We ran r2SCAN + SOC on valence-band holes in HoCsS2 [R-3m] and found that its peak relaxation-time-normalized power factor at 300 K with S at least 100 μV K⁻¹ in absolute value is 7.6 ×10¹⁰ W/(m K² s).
We ran r2SCAN + SOC on valence-band holes in InYBa3S6 [R-3c] and found that its largest ratio of power factor to scattering time at 300 K is 17 ×10¹⁰ W/(m K² s), its largest ratio of power factor to scattering time at 600 K is 27 ×10¹⁰ W/(m K² s) and its largest ratio of power factor to scattering time at 900 K is 33 ×10¹⁰ W/(m K² s).
When n-type conduction in Al5C3N [P63mc] is calculated with r2SCAN + SOC (remark: The undoped crystal's own electrons and holes change the coefficient by 10 μV/K or more up to 10¹⁸ per cm³ at 900 K, and the second set's often at heavier doping and lower temperature too. Those values hang on the gap, and on giving electrons and holes the same relaxation time. r2SCAN usually makes a gap too narrow. HSE06 gives these bands a gap of 1.62 eV), the largest ratio of power factor to scattering time at 300 K is 10 ×10¹⁰ W/(m K² s), the largest ratio of power factor to scattering time at 600 K is 29 ×10¹⁰ W/(m K² s) and the largest ratio of power factor to scattering time at 900 K is 46 ×10¹⁰ W/(m K² s).
We ran r2SCAN + SOC on electrons in Ge7Si25 [P1] (remark: The undoped crystal's own electrons and holes change the coefficient by 10 μV/K or more up to 10¹⁸ per cm³ at 600 K and up to 10¹⁹ at 900 K, and the second set's often at heavier doping and lower temperature too. Those values hang on the gap, and on giving electrons and holes the same relaxation time. r2SCAN usually makes a gap too narrow. HSE06 gives these bands a gap of 1.03 eV) and found that its largest ratio of power factor to scattering time at 900 K is 62 ×10¹⁰ W/(m K² s).
We ran r2SCAN + SOC on n-type conduction in ZrK2Si3O9 [P63/m] and found that its largest ratio of power factor to scattering time at 300 K is 9.5 ×10¹⁰ W/(m K² s).
When valence-band holes in α-V2Mg2O7 is calculated with r2SCAN + SOC (remark: The holes are so heavy that they may hop rather than move in bands, which the calculation assumes), the largest ratio of power factor to scattering time at 300 K is 7.9 ×10¹⁰ W/(m K² s), the largest ratio of power factor to scattering time at 600 K is 9.8 ×10¹⁰ W/(m K² s) and the largest ratio of power factor to scattering time at 900 K is 10 ×10¹⁰ W/(m K² s).
We ran HSE06 + SOC on valence-band holes in ordered Hg0.25Zn0.75Se [Pmn21] and found that its peak relaxation-time-normalized power factor at 600 K with S at least 100 μV K⁻¹ in absolute value is 16 ×10¹⁰ W/(m K² s).
When n-type conduction in Bi2Ge3Te6 [R3m] is calculated with HSE06 + SOC, the largest ratio of power factor to scattering time at 300 K is 19 ×10¹⁰ W/(m K² s), the largest ratio of power factor to scattering time at 600 K is 26 ×10¹⁰ W/(m K² s) and the largest ratio of power factor to scattering time at 900 K is 23 ×10¹⁰ W/(m K² s).